DFT results

Crystal  System  Method  Remark  Segregation energy from the film's middle (negative if favorable) [eV per La]
free-standing wz-AlN(10-10) (bulk space group P6_3mc, thickness of 6 cation layers)  3×2 cell, bare, doped with 1 La for Al per 92 Å² cell, dopants in the second cation layer  LDA on r2SCAN+rVV10 geometries  the same calculation in r2SCAN+rVV10 missed its lab check  -0.584
a free-standing (111) film of 6 cation layers cut from polar orthorhombic (Pca21) Hf0.5Zr0.5O2  polar axis c, Hf and Zr in alternate planes, 1×2 cell, with 2 × (OH⁻ added on the positive face and H⁺ added on the negative face), doped with 2 La for Hf and 1 O vacancy per 91 Å² cell, dopants in the outermost cation layer at the polarization's positive face  PBEsol on r2SCAN+rVV10 geometries  the same calculation in r2SCAN+rVV10 missed its lab check; includes a lasting rearrangement of the host  -2.184
a free-standing (101) film of 6 cation layers cut from anatase (I41/amd) TiO2  2×1 cell, bare, doped with 2 La for Ti and 1 O vacancy per 39 Å² cell, dopants in the outermost cation layer  r2SCAN+rVV10  this method missed its lab check  -0.262
isolated slab with 6 metal-atom layers built from bulk P21/c ZrO2 in the (001) orientation  2×1 cell, bare, doped with 1 La for Zr and 1 F for O per 54 Å² cell, dopants in the outermost cation layer  r2SCAN on r2SCAN+rVV10 geometries  the same calculation in r2SCAN+rVV10 missed its lab check  -1.842
a free-standing (111) film of 6 cation layers cut from monoclinic (P21/c) HfO2  bare, doped with 2 La for Hf and 1 O vacancy per 49 Å² cell, dopants in the second cation layer  one-shot HSE06 on r2SCAN+rVV10 orbitals and geometries  the same calculation in r2SCAN+rVV10 missed its lab check  -0.741